At the HISS level, BaZnO₂ [Pna2₁] shows a calculated VBM–CBM gap of 4.6 eV.
At the r2SCAN meta-GGA level, MnFeCoNi [P3m1] (remark: doubtful) shows a mean atomic volume of 12 Å3/atom.
According to HSE06 hybrid DFT, a (112̄0)-oriented CaLa₂P surface [R3̄m] (4.0-Å-thick slab) (remark: doubtful: it includes the strain energy of another functional's geometry) has a γ_surf of 0.8 J/m2.
At the r2SCAN+rVV10 level, a neutral Cl vacancy (site 3 of 3) in Ru2Cl5I [Amm2] (32-atom cell) shows a DOS within ~0.4 eV of EF of 0.668 states/eV per atom.